Computed values

Sn₂SiGeO₈ in I-4m2, no. 119 by DFT-LDA (remark: doubtful: it includes the strain energy of another functional's geometry) => ΔH_f -2.15 eV per atom
Nb2Co3Cu in R-3m by DFT (PBEsol) => ΔH_f -0.09 eV per atom
Sr₂CaTl₂As₄ in C2/m, no. 12 by DFT (PBEsol) => ΔH_f -0.67 eV per atom
ScS2 in P21/c by DFT-LDA (remark: doubtful: it includes the strain energy of another functional's geometry) => ΔH_f -1.72 eV per atom
Nb4Pt5Pd in P4/mmm by DFT (r2SCAN) => ΔH_f -0.62 eV per atom
Zr₃Cr₂C₂N₃ in R3m, no. 160 by MACE-MPA-0 (machine-learned potential) => ΔH_f -0.84 eV per atom
Sn₂Ge₁₃Si in P3m1, no. 156 by DFT (PBEsol) => ΔH_f 0.05 eV per atom
Li₂CaGe in Fm-3m, no. 225 by PET-OMAD-S (machine-learned potential) => ΔH_f -0.46 eV per atom
SrCa₃Co₂Ag₂N₂ in Fmmm, no. 69 by SevenNet-0 (machine-learned potential) => ΔH_f -0.42 eV per atom
Mo3Al4 in I4/mmm by PET-OMAD-S (machine-learned potential) => ΔH_f -0.18 eV per atom
Lu₄ScGa₅ in P4/mmm, no. 123 by MS-B86bl (remark: doubtful: it includes the strain energy of another functional's geometry) => ΔH_f -0.58 eV per atom
Mg₃Be₃Se₅Te in P3m1, no. 156 by AM05 (remark: doubtful: it includes the strain energy of another functional's geometry) => ΔH_f -0.82 eV per atom
BaSr₃O₄ in Cmmm, no. 65 by DFT (PBEsol) => ΔH_f -2.74 eV per atom
Cu₂CoO₃ in Pmmn, no. 59 by DFT (r2SCAN) (remark: doubtful: two programs disagree under PBEsol) => ΔH_f -0.85 eV per atom
Sc₄In₃Te in Cmmm, no. 65 by hybrid DFT (HSE06) (remark: doubtful: it includes the strain energy of another functional's geometry) => ΔH_f -0.48 eV per atom
Pt₂Pb₃Se₃Te₂ in R-3m, no. 166 by r2SCAN-L (remark: doubtful: it includes the strain energy of another functional's geometry) => ΔH_f -0.24 eV per atom
Mg₃CrO₆ in R3, no. 146 by optB88-vdW => ΔH_f -2.56 eV per atom
Li₂NbVSe₄ in P-6m2, no. 187 by RPA@r2SCAN (remark: doubtful: it includes the strain energy of another functional's geometry) => ΔH_f -1.16 eV per atom
WMoSe4 in Amm2 by DFT-LDA (remark: doubtful: it includes the strain energy of another functional's geometry) => ΔH_f -0.60 eV per atom
Sc₂Sn in P4/nmm, no. 129 by OFR2 => ΔH_f -0.63 eV per atom
Ga₈N₄P₂SbAs in Cm, no. 8 by DFT (PBEsol) => ΔH_f -0.10 eV per atom
W₅Ag₃ in Cmm2, no. 35 by DFT (PBEsol) => ΔH_f 0.33 eV per atom
TiTa₃Nb₂Ru₆ in P4mm, no. 99 by BEEF-vdW => ΔH_f -0.37 eV per atom
In₂Al₃As₃Bi₂ in Imm2, no. 44 by DFT (PBEsol) => ΔH_f -0.12 eV per atom
Sb3AlN2As2 in P3m1 by hybrid DFT (HSE06) => ΔH_f 0.07 eV per atom
LiSc2OsO6 in P21/c by DFT (PBEsol) => ΔH_f -2.46 eV per atom
Ti₃Ni₃PtAs₄ in Cm, no. 8 by BEEF-vdW (remark: doubtful: it includes the strain energy of another functional's geometry) => ΔH_f -0.60 eV per atom
Fe₅Ge in P-3m1, no. 164 by DFT (r2SCAN) (remark: doubtful: it includes the strain energy of another functional's geometry) => ΔH_f -0.03 eV per atom
TiIr₂ in Cmmm, no. 65 by PET-MAD-S 1.6 (machine-learned potential) => ΔH_f -0.87 eV per atom
CaCu6Ge2 in P4/mmm by BLYP (remark: doubtful: it includes the strain energy of another functional's geometry) => ΔH_f -0.11 eV per atom
NbPd₃Pt₅ in Imm2, no. 44 by DFT (r2SCAN) => ΔH_f -0.40 eV per atom
ZrSn₂PtSe₈ in P2/m, no. 10 by optB88-vdW (remark: doubtful: it includes the strain energy of another functional's geometry) => ΔH_f -0.56 eV per atom